formula  symmetry  system  experimental value  method  remark  result
HfZrO4  Pc  F on O's site next to Ga on Hf's site, an ordered alloy  -  DFT-HSE06  -  complex binding energy (energy released on pairing) for (F(O)–Ga(Hf))^+ from F(O)^+ + Ga(Hf)^0 0.26 eV; complex binding energy (energy released on pairing) for (F(O)–Ga(Hf))^0 from F(O)^+ + Ga(Hf)^- 0.47 eV
LaNi2Sn2  I4/mmm  (101) surface, ending in half a plane of La over Ni  -  DFT-r2SCAN  -  isotropic surface stress f (tensile positive) 1.0 N/m
monoclinic wolframite-type CuWO4  P2/c  -  CuWO4 (P-1): density = 7.5 g/cm³ (298 K), formation enthalpy = -1105 kJ/mol (298 K)  DFT-r2SCAN  -  ΔE_hull 16 meV atom⁻¹; E_coh 5.65 eV/atom; D_calc 7.93 g/cm3; ΔHf (incl. SOC) -1.774 eV/atom
tetragonal Sr2RuRhSi2(001) surface  #115  terminated by Sr over Si  -  DFT-r2SCAN  -  WF 2.50 eV
tetragonal LaRh2Si2N(101) surface  #139  terminated by Rh over Si  -  DFT-r2SCAN  -  WF 4.71 eV
triclinic AgP15  #2  Ge(P), atomic position 2i: 0.37, 0.55, 0.63  -  r2SCAN+rVV10 with HSE06 band edges  -  emission FWHM at room temperature for electron capture in charge state 0 0.18 eV
tetragonal LaBiCu2O2Se2  #99  Mg(La)  -  r2SCAN with HSE06 band edges  -  (0/-) CTL above the VBM 0.01 eV; (0/-) CTL below the CBM 1.00 eV
trigonal CuScS2(10-12) surface  #156  terminated by S over Sc, from the bulk band edges  -  DFT-r2SCAN  -  valence band maximum below the vacuum level 5.09 eV
monoclinic CaAl2O4  #14  Mg(Al), atomic position 4e: 0.3, 0.1, 0.89  -  DFT-HSE06  -  (+/0) CTL above the VBM 1.19 eV; (+/0) CTL below the CBM 5.07 eV; (0/-) CTL above the VBM 1.48 eV; (0/-) CTL below the CBM 4.78 eV
hexagonal Gd3CdAlS7(11-20) surface  #173  terminated by Gd over GdS3, S, Gd and S, from the bulk band edges  -  DFT-HSE06  -  EA 1.85 eV
scheelite-type SrMoO4(112) surface  #88  terminated by O over O, from the bulk band edges  -  DFT-HSE06  -  valence band maximum below the vacuum level 8.33 eV
kyanite-type Al2GeO5  #2  O(i)  -  r2SCAN with HSE06 band edges  -  (2+/+) CTL above the VBM 0.47 eV; (2+/+) CTL below the CBM 5.56 eV; (+/0) CTL above the VBM 1.50 eV; (+/0) CTL below the CBM 4.53 eV; (0/2-) CTL above the VBM 3.71 eV; (0/2-) CTL below the CBM 2.32 eV
TiO2(B)  -  H(i), in the growth environment that most promotes this defect  -  r2SCAN with HSE06 band edges  further charges may be stable  defect formation energy of the +1 charge state for EF at the valence band edge -2.63 eV; defect formation energy of the 0 charge state for EF at the valence band edge 1.37 eV; defect formation energy of the -1 charge state for EF at the valence band edge 6.24 eV
tetragonal SrIr2Ge2(103) surface  #139  terminated by Ir over Ge  -  DFT-r2SCAN  -  isotropic surface stress f (tensile positive) -0.4 N/m
wurtzite AlN  P63mc  Be on Al's site next to C on N's site  -  DFT-r2SCAN  -  (0/-) CTL above the VBM 1.18 eV; (-/2-) CTL above the VBM 2.41 eV
Y5Al  P4/mmm  (101) surface, ending in Y over Y and YAl  -  DFT-r2SCAN  -  isotropic surface stress f (tensile positive) 0.9 N/m